{"formula": "Mn2VSbTe5", "sg": "P3m1", "case": "sheet, 2 layers", "xc": "PBE+D3(BJ)", "average nearest-neighbor distance [angstrom]": 2.819, "z_max − z_min of the atomic positions [angstrom]": 29.79, "mean spacing of neighbouring layers [angstrom]": 16.26}
{"formula": "iron hafnium oxide (Fe2HfO4)", "sg": "Fd-3m, cubic", "xc": "DFT-PBE", "volume per atom [Å³ per atom]": 12.1}
{"formula": "ScInGaAlO6", "sg": "Cm, monoclinic", "xc": "MACE-MPA-0 (machine-learned potential)", "remark": "doubtful: the cell and its end members may not have kept one structure", "mixing energy relative to ScGa2AlO6 and ScIn2AlO6 in the Cm structure [meV atom⁻¹]": 35.79}
{"formula": "WMoSi4", "sg": "P4/mmm", "case": "neutral Si-on-Mo antisite, 24-atom cell", "xc": "PW91", "DOS within ~0.4 eV of E_F [states/eV per atom]": 0.283}
{"formula": "Hf2ZrSe3Te3", "sg": "P3m1, trigonal", "case": "substitutional Ti on the Hf site (site 2 of 2), 1 in 8", "xc": "DFT (LDA)", "remark": "doubtful: it includes the strain energy of another functional's geometry", "substitution energy E_sub [eV]": 0.49}
{"formula": "TiNbSiGe", "sg": "Cm, monoclinic", "case": "substitutional Mn on the Ti site, 1 in 8", "xc": "DFT (r2SCAN)", "remark": "doubtful: it includes the strain energy of another functional's geometry", "substitution energy E_sub [eV]": 1.14}
{"formula": "Si2CGe(10-10) surface", "sg": "P63mc, hexagonal", "case": "5.9 Å film", "xc": "SevenNet-0 (machine-learned potential)", "surface energy σ [J m⁻²]": 0.60}
{"formula": "indium gallium aluminum phosphide (In2Ga2Al3P7)", "sg": "I-4m2, tetragonal", "xc": "DFT-PBEsol", "unit-cell parameter a [angstrom]": 3.940, "lattice constant c [angstrom]": 39.04}
{"formula": "intermetallic LaY", "sg": "P-6m2, hexagonal", "xc": "SevenNet-0 (machine-learned potential)", "ΔH_f [eV per atom]": 0.02}
{"formula": "In2B2N2AsP", "sg": "Pm, monoclinic", "xc": "PET-OMat-S (machine-learned potential)", "volume per atom [Å³ per atom]": 14.7}
{"formula": "BiSbTe3", "sg": "Cm, monoclinic", "xc": "PBE+D3(BJ)", "ΔH_f [eV per atom]": -0.18}
{"formula": "NaCl-type SrO(001) surface", "case": "15.6 Å film", "xc": "HSE06@PBE", "electron affinity (EA) [eV]": 1.03, "measured": "SrO (Fm-3m): electron affinity 1 eV"}
{"formula": "skutterudite EuOs4Sb12", "case": "neutral vacancy on the Os sublattice, 34-atom cell", "xc": "DFT-PBE", "remark": "doubtful", "DOS within ~0.4 eV of E_F [states/eV per atom]": 0.473, "spin polarization near the Fermi level [%]": 32.48}
{"formula": "thallium gallium aluminum phosphide (TlGaAlP3)", "sg": "Imm2, orthorhombic", "case": "(010) surface plane, 4.0 Å film", "xc": "DFT-PBE", "electron affinity (EA) [eV]": 3.92}
{"formula": "Ni3PSn2Cl", "sg": "R3m, rhombohedral", "case": "neutral vacancy on the Cl sublattice, 28-atom cell, from the pure elements", "xc": "DFT-PBEsol", "remark": "doubtful: it includes the strain energy of another functional's geometry", "defect formation energy [eV]": 2.14}
{"formula": "B2 TiOs(110) surface", "case": "6.5 Å film", "xc": "DFT-PBE", "remark": "doubtful: it includes the strain energy of another functional's geometry", "surface energy σ [J m⁻²]": 2.90}
{"formula": "Ta3NbC3Si", "sg": "Immm, orthorhombic", "case": "neutral vacancy on the Ta sublattice (next to 5 C and 1 Si), 32-atom cell", "xc": "DFT (r2SCAN)", "DOS within ~0.4 eV of E_F [states/eV per atom]": 0.352}
{"formula": "Al(001) surface", "case": "10.0 Å film", "xc": "r2SCAN+D3(BJ)", "DOS within ~0.2 eV of E_F [states/eV per atom]": 0.437}
{"formula": "magnesium zinc telluride (MgZnTe2)", "sg": "R3m, rhombohedral", "case": "(11-20) surface plane, 6.6 Å film", "xc": "DFT-PBEsol", "average nearest-neighbor distance [angstrom]": 2.637, "slab thickness between the outermost nuclei [angstrom]": 4.911, "shortest interatomic distance [angstrom]": 2.577}
{"formula": "niobium tungsten tin sulfide (NbW2SnS8)", "sg": "P-6m2, hexagonal", "case": "substitutional Se on the S site (site 2 of 4), 1 in 24", "xc": "r2SCAN+rVV10", "DOS within ~0.4 eV of E_F [states/eV per atom]": 0.217}
{"formula": "indium gallium phosphide (In5GaP6)", "sg": "P31m, trigonal", "case": "(10-10) surface plane, 12.5 Å film", "xc": "PET-MAD-S 1.6+D3(BJ) (machine-learned potential)", "surface energy σ [J m⁻²]": 0.80}
{"formula": "Sn4Se5S3", "sg": "P1, triclinic", "xc": "PBE0", "remark": "doubtful: it includes the strain energy of another functional's geometry", "mixing energy relative to SnS2 and SnSe2 in the I-42d structure [meV atom⁻¹]": 1.494}
{"formula": "InBP2", "sg": "R3m, rhombohedral", "xc": "DFT-PBEsol", "DOS within ~0.4 eV of E_F [states/eV per atom]": 0.116}
{"formula": "magnesium zinc oxide (Mg2Zn5O7)", "sg": "R3m, rhombohedral", "case": "neutral vacancy on the O sublattice (site 6 of 7), 42-atom cell", "xc": "r2SCAN+D4", "calculated widest band gap in the vicinity of the Fermi level [eV]": 1.228, "calculated energy gap between occupied and unoccupied states [eV]": 1.228}
{"formula": "intermetallic Bi2Pd", "sg": "I4/mmm, tetragonal", "case": "neutral antisite Bi on the Pd sublattice, under -1.2% of biaxial strain in the (001) plane, 27-atom cell, Bi-rich", "xc": "r2SCAN+SOC", "remark": "doubtful: it includes the strain energy of another functional's geometry", "defect formation energy [eV]": 2.70}
{"formula": "vanadium tin sulfide (VSnS4)", "sg": "C2/m, monoclinic", "case": "2D form, 2 layers", "xc": "DFT (LDA)", "remark": "doubtful: the cells may differ in a second way, such as a distortion that only some of them made, so their differences needn't come from the stated change", "vacuum work function [eV]": 6.22}
{"formula": "TiHfCN", "sg": "R3m", "case": "(11-20) surface, 9.4 Å film", "xc": "vdW-DF-cx", "vacuum work function [eV]": 3.07}
{"formula": "indium gallium telluride (InGa5Te6)", "sg": "Cm, monoclinic", "case": "2D form, 2 layers", "xc": "PBEsol+D3(BJ)", "electron affinity (EA) [eV]": 3.73}
{"formula": "SnSi4Ge5", "sg": "Imm2, orthorhombic", "xc": "DFT-PBE", "ΔH_f [eV per atom]": 0.05}
{"formula": "KMo2AgC2", "sg": "P-6m2", "case": "neutral Ag-on-C antisite, 24-atom cell, from the pure elements", "xc": "MACE-MPA-0 (machine-learned potential)", "defect formation energy [eV]": 2.71}
{"formula": "InGaPAs", "sg": "I212121, orthorhombic", "xc": "DFT-PBE", "Hill-averaged shear modulus G_H [GPa]": 35.56, "Young's modulus E in the Hill approximation [GPa]": 89.20, "mixing energy relative to In2PAs and Ga2PAs in the P-4m2 structure [meV atom⁻¹]": 9.253, "Hill-averaged Poisson ratio": 0.254, "theoretical Vickers hardness (H_v, empirical model) [GPa]": 5.370, "v_L (polycrystal) [km/s]": 4.723}
{"formula": "InGa3Al2P2As4", "sg": "P1, triclinic", "xc": "GFN1-xTB (tight binding)", "volume per atom [Å³ per atom]": 23.0}